Calculated properties

Within r²SCAN, TiAl3 [I4/mmm] is found to have a ⟨q_Bader⟩ (Ti) of 0.91 e and a ⟨q_Bader⟩ (Al) of -0.31 e. polar orthorhombic HfO₂ (space group 29) with a cation-site Ti fraction of 6.25% ((111) film at +2% biaxial strain, one quasi-random Hf30Ti2O64 cell) was studied in r2SCAN+rVV10, where its mean atomic charge of Ti from Bader analysis equals 2.36 e, its mean atomic charge of Hf from Bader analysis equals 2.73 e and its mean atomic charge of O from Bader analysis equals -1.36 e. Within r2SCAN+rVV10, polar orthorhombic (Pca21) ZrO2 with Ti on 6.25% of the cation sites ((111) film at +3% biaxial strain, one quasi-random Zr30Ti2O64 cell) (remark: the polar phase is strongly distorted) is found to have a mean atomic charge of Ti from Bader analysis of 2.36 e, a mean atomic charge of Zr from Bader analysis of 2.69 e and a mean atomic charge of O from Bader analysis of -1.34 e. Within r2SCAN+rVV10, polar orthorhombic HfO₂ (space group 29) with a cation-site Ti fraction of 6.25% (stress-free, one quasi-random Hf30Ti2O64 cell) is found to have a mean atomic charge of Ti from Bader analysis of 2.36 e, a mean atomic charge of Hf from Bader analysis of 2.73 e and a mean atomic charge of O from Bader analysis of -1.35 e. Within r2SCAN+rVV10, polar orthorhombic Hf₀.₅Zr₀.₅O₂ (space group 29) with a cation-site Ti fraction of 25% (stress-free, one quasi-random Hf12Zr12Ti8O64 cell) is found to have a mean atomic charge of Ti from Bader analysis of 2.35 e, a mean atomic charge of Hf from Bader analysis of 2.73 e, a mean atomic charge of Zr from Bader analysis of 2.69 e and a mean atomic charge of O from Bader analysis of -1.31 e. Within r2SCAN+rVV10, antipolar o-Hf₀.₅Zr₀.₅O₂ (Pbca) with Ti substituted at 6.25% of the cation sites (clamped to the polar phase's (111) plane at 0% biaxial strain, in its own lowest orientation, one quasi-random Hf15Zr15Ti2O64 cell) is found to have a mean atomic charge of Ti from Bader analysis of 2.36 e, a mean atomic charge of Hf from Bader analysis of 2.73 e, a mean atomic charge of Zr from Bader analysis of 2.69 e and a mean atomic charge of O from Bader analysis of -1.34 e. Hf₀.₅Zr₀.₅O₂:Ti (37.5 cat%) in the monoclinic P21/c phase (stress-free, one quasi-random Ti12Hf10Zr10O64 cell) was studied in r2SCAN+rVV10, where its mean atomic charge of Ti from Bader analysis equals 2.35 e, its mean atomic charge of Hf from Bader analysis equals 2.72 e, its mean atomic charge of Zr from Bader analysis equals 2.68 e and its mean atomic charge of O from Bader analysis equals -1.28 e. Within r2SCAN+rVV10, antipolar orthorhombic (Pbca) ZrO2 with Ti on 3.12% of the cation sites (stress-free, one quasi-random Zr31TiO64 cell) is found to have a mean atomic charge of Ti from Bader analysis of 2.36 e, a mean atomic charge of Zr from Bader analysis of 2.69 e and a mean atomic charge of O from Bader analysis of -1.34 e. the tetragonal polymorph of ZrO₂ (P42/nmc) with titanium replacing 9.38% of the host cations (stress-free, one quasi-random Zr29Ti3O64 cell) was studied in r2SCAN+rVV10, where its mean atomic charge of Ti from Bader analysis equals 2.33 e, its mean atomic charge of Zr from Bader analysis equals 2.70 e and its mean atomic charge of O from Bader analysis equals -1.33 e. Within r2SCAN+rVV10, monoclinic (P21/c) HfO2 with Ti on 9.38% of the cation sites (stress-free, one quasi-random Hf29Ti3O64 cell) is found to have a mean atomic charge of Ti from Bader analysis of 2.35 e, a mean atomic charge of Hf from Bader analysis of 2.72 e and a mean atomic charge of O from Bader analysis of -1.34 e. Within r2SCAN+rVV10, monoclinic (P21/c) HfO2 with Ti on 12.5% of the cation sites (clamped to the polar phase's (111) plane at 0% biaxial strain, in its own lowest orientation, one quasi-random Hf28Ti4O64 cell) (remark: the monoclinic phase is strongly distorted) is found to have a mean atomic charge of Ti from Bader analysis of 2.37 e, a mean atomic charge of Hf from Bader analysis of 2.73 e and a mean atomic charge of O from Bader analysis of -1.34 e.